Q: What does DFT-LDA give for CuAu-ordered GaInP₂ (space group P-4m2)?
A: The minimum optical phonon frequency ω_min at the Γ point (imaginary modes negative) is 80.50 cm^-1.